Computed values

anti-CdCl2-type cesium monoxide (No. 166) (-0.75% biaxial strain in the (0001) plane) was studied in GGA-PBEsol, where its computed band gap equals 0.96 eV. Experimentally, Cs2O (R-3m) has a band gap of 2.0 eV (n-type).

BN (boron nitride) (No. 42) (-3% uniaxial strain along [010]) was studied in LDA, where its lowest optical phonon at the zone centre (negative if imaginary) equals 752.9 cm⁻¹.